Computed values

We ran r2SCAN on the point defect V_Ta^0 in Ta2CoAl3 (R-3m) (24-atom simulation cell, with respect to the elemental phases) and found that its defect formation enthalpy ΔHf is 3.75 eV. When a neutral I interstitial in RbZnI3 (C2/m) (30-atom cell) is calculated with TASK, the net spin magnetic moment per cell is 1 μB and the maximum spin magnetic moment on a single atom is 0.422 μB. When TaSi2 (P3112) is calculated with HSE06, the density of states within about 0.4 eV of the Fermi energy is 0.246 states/eV per atom. We ran r2SCAN on a (111)-oriented film of YbIn3 (approx. thickness 8 Å, Ga instead of the outermost In) (remark: doubtful) and found that its density of states within about 0.2 eV of the Fermi energy is 0.926 states/eV per atom.